formula, system, method, remark, energy of dissociation at 0 K [eV]
the gas-phase dissociation BCl(PH3)⁺ → B(PH3)⁺ + Cl, -, ωB97M-V//ωB97X-D3(BJ), not checked against measurements, 4.56
removal of one neutral N₂ fragment from the free Mo(CO)₂(N₂)⁻ ion to leave Mo(CO)₂⁻, -, ωB97M-V//ωB97X-D3(BJ), not checked against measurements, 1.01
gas-phase dissociation ZnEt(iPr)⁺ → ZnEt + iPr⁺, -, ωB97M-V//ωB97X-D3(BJ), not checked against measurements, 1.97
the gas-phase dissociation VO(OiPr)2⁻ → VO(OiPr)⁻ + OiPr, -, ωB97M-V//ωB97X-D3(BJ), not checked against measurements, 4.33
the gas-phase dissociation GeO(OH)2⁻ → Ge(OH)2 + O⁻, -, ωB97M-V//ωB97X-D3(BJ), not checked against measurements, 3.34
fragmentation of gaseous MgF⁺ to Mg⁺ and neutral F, -, ωB97M-V//ωB97X-D3(BJ), not checked against measurements, 4.19
the gas-phase dissociation VO(NH2)3⁻ → V(NH2)3⁻ + O, -, ωB97M-V//ωB97X-D3(BJ), "not checked against measurements; unsure, as CCSD(T) disagrees", 6.62
gas-phase dissociation PdCp⁻ (rearranged) → Pd⁻ + Cp, -, ωB97M-V//ωB97X-D3(BJ), not checked against measurements, 2.73
gas-phase dissociation Fe(OH)(Me-amd)⁻ (rearranged) → Fe(Me-amd)⁻ + OH, "Me-amd: N,N'-dimethylacetamidinato", ωB97M-V//ωB97X-D3(BJ), not checked against measurements, 4.55
gas-phase dissociation TaCl4(StBu)⁺ → TaCl3(StBu)⁺ + Cl, -, ωB97M-V//ωB97X-D3(BJ), not checked against measurements, 1.67
gas-phase dissociation ZnEt(NMe2)⁻ → ZnEt + NMe2⁻, -, ωB97M-V//ωB97X-D3(BJ), not checked against measurements; the ion is at best metastable, 2.14
CrO₂F⁺ → O⁺ + CrOF in the gas phase, -, ωB97M-V//ωB97X-D3(BJ), "not checked against measurements; the double hybrid and the other functionals disagree; unsure, as CCSD(T) disagrees", 6.83